Sc₃ZrY₄P₄ (C2/m)
functional: PBEsol
average volume per atom: 20.1 Å3/atom

MgSbSe₂I (C2/m), uniaxial strain ∥ [100]: +1.6%, transverse dimensions constant
functional: PBEsol
elastic strain energy: 1.117 meV per atom
stress along the uniaxial loading direction (positive for tension): 0.820 GPa

ordered IrAsTe₀.₅Se₀.₅ (P2₁)
functional: LDA
conduction-band effective mass: 0.33 m0

BeHgMgS₃ (Imm2)
functional: PBEsol
directional harmonic mean hole mass ⟨1/mh*⟩⁻¹: 0.457 m0
GH: 23.00 GPa
VRH-averaged elastic modulus E: 62.10 GPa
Poisson's ratio (Hill): 0.350
aggregate compressional wave velocity VP: 4.703 km/s